gaseous RuO2F2⁺, doublet, cation of: difluorodioxoruthenium by ωB97X-D3(BJ) => zero-point energy 0.314 eV, lowest harmonic wavenumber 192 cm-1, highest harmonic wavenumber 1132 cm-1
gaseous B(CF3)⁻, doublet, anion of: (trifluoromethyl)boron by ωB97X-D3(BJ) => zero-point energy 0.363 eV, lowest harmonic wavenumber 188 cm-1, highest harmonic wavenumber 1162 cm-1
gaseous P(tBu)Cl2, name: (tert-butyl)dichlorophosphine by ωB97X-D3(BJ) => zero-point energy 3.449 eV
gaseous TeCl⁺, triplet, cation of: tellurium monochloride by ωB97X-D3(BJ) => zero-point energy 0.030 eV, harmonic wavenumber 479 cm-1
gaseous TiCp(NH2)3⁻, doublet, anion of: triamido(cyclopentadienyl)titanium by ωB97X-D3(BJ) => zero-point energy 4.233 eV
gaseous AlMe2(NHtBu), name: (tert-butylamido)dimethylaluminium by ωB97X-D3(BJ) => zero-point energy 5.743 eV
gaseous InH2Cl⁻, doublet, anion of: chlorodihydridoindium by ωB97X-D3(BJ) => zero-point energy 0.307 eV
gaseous Ta(NEtMe), name: (ethylmethylamido)tantalum by ωB97X-D3(BJ) => zero-point energy 3.007 eV
gaseous RuCpH, name: (cyclopentadienyl)hydridoruthenium by ωB97X-D3(BJ) => zero-point energy 2.478 eV
gaseous AlH2(NHMe)⁻, doublet, anion of: dihydrido(methylamido)aluminium by ωB97X-D3(BJ) (remark: the ion is at best metastable) => zero-point energy 1.773 eV
gaseous Zr(SH)⁺, triplet, cation of: (sulfanyl)zirconium by ωB97X-D3(BJ) => zero-point energy 0.218 eV
gaseous InMe2(OAc)⁺, doublet, cation of: (acetato)dimethylindium by ωB97X-D3(BJ) => zero-point energy 3.299 eV
gaseous P(OH)2⁻, triplet, in loosely held pieces, anion of: dihydroxophosphorus by ωB97X-D3(BJ) (remark: a ground state's spin is unsure) => zero-point energy 0.725 eV, lowest harmonic wavenumber 56 cm-1, highest harmonic wavenumber 3900 cm-1
gaseous BHI2, name: diiodoborane by ωB97X-D3(BJ) => zero-point energy 0.359 eV
gaseous ZrI4, name: zirconium tetraiodide by ωB97X-D3(BJ) => zero-point energy 0.080 eV, lowest harmonic wavenumber 44 cm-1, highest harmonic wavenumber 288 cm-1
gaseous MoO(Me-amd)⁻, triplet, anion of: (N,N'-dimethylacetamidinato)oxomolybdenum by ωB97X-D3(BJ) (remark: a ground state's spin is unsure) => zero-point energy 3.636 eV